Calculated properties

| Compound | Space group | Case | Functional | Lowest optical phonon at the zone centre (negative if imaginary) [cm⁻¹] |
|---|---|---|---|---|
| CdO | I4/m | +2.4% uniaxial strain parallel to [100] | GGA-PBEsol | 38.26 |